{"formula": "Mo₂Fe₂O₇", "sg": "Fdd2", "xc": "PBE+U", "net magnetic moment [μB per atom]": 0.0}